DFT results

[PBEsol] Gd2CoAl4Ge2 [I4/mmm, No. 139], (100) surface, film 6.2 angstroms in thickness: electronic density of states near the Fermi level (within about 0.2 eV) = 0.658 states/eV per atom, spin polarization P close to the Fermi level = -17.34 %, maximum local spin moment = 7.012 Bohr magnetons
[r2SCAN+D3(BJ)] SnGeSb4Te8 [Pm], neutral Te vacancy (site 2 of 8), 28-atom cell: theoretical energy gap between occupied and unoccupied states = 0.096 eV